formula; space group; theory; volume [Å³/atom]
monoclinic Mg5CdTe6; Pm; DFT (PBEsol); 33.5